## Cl-for-Sc substitution at the Σ11 (113) symmetric [1-10] tilt GB in Al$_3$Sc (L1_2), one solute atom per 1.11 nm²
DFT-r2SCAN results
remark: not checked against measurements; a lower, rearranged form isn't counted
Rice-Wang change in the work of separation per solute atom (negative if embrittling) (solute at its most stable site on either fracture surface): -2.70 eV
change in the work of separation per area (solute at its most stable site on either fracture surface): -0.39 J/m²
free-surface segregation energy from a substitutional site in bulk Al3Sc (negative if bound) (solute at its most stable site on either fracture surface): -4.41 eV

## silver substituted for titanium at the (011) twin boundary in C54-structured TiSi$_2$, one solute atom per 1.13 nm², with a the shortest axis and c the longest
DFT-r2SCAN results
remark: not checked against measurements; the fracture surfaces are metastable
Rice-Wang change in the work of separation per solute atom (negative if embrittling) (solute left where the cleavage finds it): -1.86 eV
change in the work of separation per area (solute left where the cleavage finds it): -0.26 J/m²
free-surface segregation energy from a substitutional site in bulk TiSi2 (negative if bound) (solute left where the cleavage finds it): -2.40 eV

## fcc Cu Σ3(111)[1-10] symmetrical tilt grain boundary with Pd solute, one solute atom per 0.66 nm²
RPBE results
remark: only its sign in r2SCAN was checked against measurements
Rice-Wang change in the work of separation per solute atom (negative if embrittling) (solute at its most stable site on either fracture surface): -0.14 eV

## Cl on the W site at the coincidence interface between tetragonal WSi$_2$(110) and N-terminated TiN(111), one solute atom per 0.71 nm², matched at 4:9 surface cells, rotated by 0.2°, TiN strained by 1.2% and 0.4%
DFT-r2SCAN results
remark: this method missed its lab check; an idealized interface, with no sites tried inside the TiN
Rice-Wang change in the work of separation per solute atom (negative if embrittling) (solute on the WSi2 fracture surface): -6.06 eV
change in the work of separation per area (solute on the WSi2 fracture surface): -1.37 J/m²

## F at the Σ7 (21-30)[0001] symmetric tilt grain boundary in hcp Ru, one solute atom per 0.61 nm²
DFT-PBEsol results
remark: only its sign in r2SCAN was checked against measurements; the host has moments that may be an artifact
Rice-Wang change in the work of separation per solute atom (negative if embrittling) (solute at its most stable site on either fracture surface): -3.74 eV

## Ni at the Σ3 (112)[1-10] symmetric tilt grain boundary of bcc Mo, one solute atom per 0.73 nm²
RPBE results
remark: only its sign in r2SCAN was checked against measurements
Rice-Wang change in the work of separation per solute atom (negative if embrittling) (solute at its most stable site on either fracture surface): -0.61 eV

## P replacing Co at the Σ5 (310) symmetric tilt boundary about [001] in fluorite-structured CoSi$_2$, one solute atom per 0.89 nm²
DFT-PBEsol results
remark: not checked against measurements; the fracture surfaces are metastable
Rice-Wang change in the work of separation per solute atom (negative if embrittling) (solute at its most stable site on either fracture surface): -2.25 eV

## As_Si at the CoSi$_2$(111) (Si-terminated)/TaN(0001) (WC-type, Ta-terminated) coincidence interface, one solute atom per 0.86 nm², matched at 7:12 surface cells, rotated by 10.9°, TaN strained by -2.2% and -2.2%
RPBE results
remark: the same calculation in r2SCAN missed its lab check; an idealized interface, with no sites tried inside the TaN; the conductor would break within itself first
Rice-Wang change in the work of separation per solute atom (negative if embrittling) (solute on the CoSi2 fracture surface): -1.02 eV

## interfacial H in Mo(110)/bcc Ta(110) matched in a coincidence cell, one solute atom per 0.63 nm², matched at 9:8 surface cells, rotated by 19.5°, Ta strained by 1.1% and 1.1%
RPBE results
remark: the same calculation in r2SCAN missed its lab check; an idealized interface, with no sites tried inside the Ta; an atom of the conductor has entered the other material
Rice-Wang change in the work of separation per solute atom (negative if embrittling) (solute on the Mo fracture surface): -0.66 eV

## Co segregant at the coincidence interface between Rh(111) and β-Si$_3$N$_4$(0001), one solute atom per 1.56 nm², matched at 25:3 surface cells, rotated by 30°, Si3N4 strained by 2% and 2%
DFT-r2SCAN results
remark: this method missed its lab check; an idealized interface, with no sites tried inside the Si3N4; the host has moments that may be an artifact
Rice-Wang change in the work of separation per solute atom (negative if embrittling) (solute on the Rh fracture surface): 0.04 eV
change in the work of separation per area (solute on the Rh fracture surface): 0.00 J/m²

## MnP-type NiSi with Cl substituted on Ni sites at the (011) twin boundary, one solute atom per 0.66 nm²
DFT-r2SCAN results
remark: not checked against measurements; a lower, rearranged form isn't counted
Rice-Wang change in the work of separation per solute atom (negative if embrittling) (solute at its most stable site on either fracture surface): -5.09 eV
change in the work of separation per area (solute at its most stable site on either fracture surface): -1.23 J/m²
free-surface segregation energy from a substitutional site in bulk NiSi (negative if bound) (solute at its most stable site on either fracture surface): -5.81 eV

## interstitial C at the coincidence interface of Si-terminated CoSi2(111) with Si-terminated 3C-SiC(111), one solute atom per 1.10 nm², matched at 9:13 surface cells, rotated by 13.9°, SiC strained by 1.5% and 1.5%
DFT-PBEsol results
remark: the same calculation in r2SCAN missed its lab check; an idealized interface, with no sites tried inside the SiC; includes a transfer of charge that parted faces wouldn't have
Rice-Wang change in the work of separation per solute atom (negative if embrittling) (solute on the SiC fracture surface): -0.13 eV

## interstitial O at the coincidence interface of tetragonal MoSi2(110) with TiN(001), one solute atom per 1.06 nm², matched at 6:12 surface cells, rotated by 1.7°, TiN strained by 2.7% and -3.8%
DFT-r2SCAN results
remark: this method missed its lab check; an idealized interface, with no sites tried inside the TiN
Rice-Wang change in the work of separation per solute atom (negative if embrittling) (solute on the TiN fracture surface): -0.86 eV
change in the work of separation per area (solute on the TiN fracture surface): -0.13 J/m²

## P in place of an interfacial Al atom in the Al$_3$Sc(111)/Ti(0001) coincidence cell, one solute atom per 0.87 nm², matched at 1:4 surface cells, rotated by 0°, Ti strained by -1.6% and -1.6%
RPBE results
remark: the same calculation in r2SCAN missed its lab check; an idealized interface, with no sites tried inside the Ti; a lower structure may exist; a lower, rearranged form isn't counted; the conductor would break within itself first
Rice-Wang change in the work of separation per solute atom (negative if embrittling) (solute on the Ti fracture surface): -0.41 eV

## MoSi$_2$ (C11b), (112)[1-10] symmetric tilt GB, Zn on Mo site, one solute atom per 0.82 nm²
RPBE results
remark: not checked against measurements
Rice-Wang change in the work of separation per solute atom (negative if embrittling) (solute at its most stable site on either fracture surface): -2.09 eV

## interstitial H at the coincidence interface of C54 TiSi2(001) with two sheets of graphene, one solute atom per 0.59 nm², matched at 1:4 surface cells, rotated by 0.1°, graphene strained by -2.8% and -3.4%, with a the shortest axis and c the longest
rev-vdW-DF2 results
remark: the same calculation in r2SCAN missed its lab check; an idealized interface, with no sites tried inside the graphene
Rice-Wang change in the work of separation per solute atom (negative if embrittling) (solute on the TiSi2 fracture surface): -0.19 eV